DFT results

Formula & Space group & Case & Functional & Result & observed \\
\hline
tetragonal FeCo & P4/mmm & nonmagnetic calculation & r2SCAN & volumetric mass density 9.61 g/cc; atomization energy per atom 4.08 eV/atom; D(EF) 1.56 per eV per atom & FeCo (phase not stated): density = 8.3 g/cm³ (Permendur, nominal 50% Co) \\
monoclinic V5O12 & P2_1/c & - & r2SCAN+U & volumetric mass density 2.97 g/cc; energy above the convex hull of competing phases 28 meV atom⁻¹ & - \\
tetragonal Ti5Si4 & P4_12_12 & - & r2SCAN & volumetric mass density 4.30 g/cc; energy above the convex hull of competing phases -21 meV atom⁻¹; atomization energy per atom 5.50 eV/atom; D(EF) 0.60 per eV per atom & density = 4.25 g/cm³ (tetragonal) \\
monoclinic BaSr3Si4O12 & C2 & - & r2SCAN & volumetric mass density 4.14 g/cc; energy above the convex hull of competing phases 74 meV atom⁻¹; atomization energy per atom 6.20 eV/atom & - \\
triclinic Na2Te4O9 (disodium tetratellurite) & P-1 & - & r2SCAN & volumetric mass density 4.96 g/cc; energy above the convex hull of competing phases -12 meV atom⁻¹; atomization energy per atom 3.76 eV/atom & - \\
triclinic Ga4Ge3O12 & P-1 & - & r2SCAN+rVV10 & volumetric mass density 6.23 g/cc; atomization energy per atom 4.99 eV/atom & - \\
tetragonal DyMgSn & I4/mmm & - & r2SCAN+rVV10 & volumetric mass density 6.75 g/cc; energy above the convex hull of competing phases -61 meV atom⁻¹; D(EF) 0.33 per eV per atom & - \\
antiperovskite Yb3SnO & Pm-3m & - & r2SCAN+rVV10 & volumetric mass density 10.26 g/cc; energy above the convex hull of competing phases -70 meV atom⁻¹; atomization energy per atom 4.44 eV/atom; D(EF) 0.44 per eV per atom & - \\
cubic WRu2Zn & Fm-3m & - & r2SCAN & volumetric mass density 13.36 g/cc; energy above the convex hull of competing phases -88 meV atom⁻¹; atomization energy per atom 5.68 eV/atom; D(EF) 0.11 per eV per atom & - \\
ThCr4Al8 & I4/mmm & - & r2SCAN & volumetric mass density 5.08 g/cc; energy above the convex hull of competing phases 6 meV atom⁻¹; atomization energy per atom 4.02 eV/atom; D(EF) 0.35 per eV per atom & - \\
tetragonal ZnGa2SiP4 & I-42m & - & r2SCAN & volumetric mass density 3.78 g/cc; energy above the convex hull of competing phases 1 meV atom⁻¹; atomization energy per atom 3.63 eV/atom & - \\
beta-niobium subnitride & P-31m & - & r2SCAN & volumetric mass density 8.21 g/cc; energy above the convex hull of competing phases -149 meV atom⁻¹; atomization energy per atom 6.94 eV/atom; D(EF) 0.37 per eV per atom & Nb2N (hexagonal, P63/mmc): density = 8.31 g/cm³ (theoretical (X-ray) density) \\
tetragonal FeBe3 & I4/mmm & nonmagnetic calculation & r2SCAN & volumetric mass density 4.21 g/cc; atomization energy per atom 4.08 eV/atom & - \\
Sr3GeBr2 & Immm & - & r2SCAN & volumetric mass density 4.02 g/cc; energy above the convex hull of competing phases -3 meV atom⁻¹; atomization energy per atom 3.54 eV/atom & - \\
orthorhombic Zr3CuO & Cmcm & - & r2SCAN & volumetric mass density 7.14 g/cc; energy above the convex hull of competing phases 8 meV atom⁻¹; atomization energy per atom 6.04 eV/atom; D(EF) 0.74 per eV per atom & - \\
cubic Mn3Ga & Fm-3m & - & r2SCAN & volumetric mass density 6.67 g/cc; energy above the convex hull of competing phases 15 meV atom⁻¹; atomization energy per atom 3.29 eV/atom; D(EF) 0.58 per eV per atom & Mn3Ga (tetragonal, I4/mmm): density = 7184 kg/m³, or 7.184 g/cm³ (300 K, from X-ray cell) \\
half-Heusler LiMgSb & - & - & r2SCAN+rVV10 & volumetric mass density 3.52 g/cc; energy above the convex hull of competing phases -87 meV atom⁻¹; atomization energy per atom 2.76 eV/atom & - \\
tetragonal V5Sb4 & I4/m & - & r2SCAN & volumetric mass density 6.68 g/cc; energy above the convex hull of competing phases 65 meV atom⁻¹; atomization energy per atom 3.94 eV/atom; D(EF) 0.31 per eV per atom & - \\
orthorhombic LiVN2 & Pna2_1 & - & r2SCAN & volumetric mass density 3.19 g/cc; energy above the convex hull of competing phases -1 meV atom⁻¹; atomization energy per atom 4.97 eV/atom & - \\
orthorhombic Rh6Ga5 & Immm & - & r2SCAN & volumetric mass density 10.31 g/cc; energy above the convex hull of competing phases 8 meV atom⁻¹; atomization energy per atom 4.91 eV/atom; D(EF) 0.29 per eV per atom & - \\
orthorhombic ordered Ga0.2Al0.8Sb & Imm2 & - & r2SCAN+rVV10 & volumetric mass density 4.50 g/cc; energy above the convex hull of competing phases 1 meV atom⁻¹; atomization energy per atom 3.43 eV/atom & - \\
trigonal MgIn2C2 & P-3m1 & - & r2SCAN & volumetric mass density 6.05 g/cc; energy above the convex hull of competing phases 812 meV atom⁻¹; atomization energy per atom 3.60 eV/atom & - \\
orthorhombic Ti2AlSi3 & Amm2 & - & r2SCAN & volumetric mass density 3.94 g/cc; energy above the convex hull of competing phases 7 meV atom⁻¹; atomization energy per atom 5.05 eV/atom; D(EF) 0.33 per eV per atom & - \\
tetragonal SrCoGe3 & I4mm & - & r2SCAN & volumetric mass density 6.45 g/cc; energy above the convex hull of competing phases 36 meV atom⁻¹; atomization energy per atom 3.98 eV/atom; D(EF) 0.38 per eV per atom & - \\